r2SCAN gives CaS<sub>2</sub>O<sub>7</sub> (calcium disulfate) (P-1) a m<sub>e</sub>* of 0.68 mₑ.
r2SCAN gives AcRhPuO6 (P312) a m<sub>e</sub>* of 15.00 mₑ.
r2SCAN+U gives FeCr2Ti3(PO4)6 (P1) a m<sub>e</sub>* of 35.00 mₑ.
r2SCAN+rVV10 predicts that RuTlBrCl<sub>6</sub> (P1) has a m<sub>e</sub>* of 8.60 mₑ.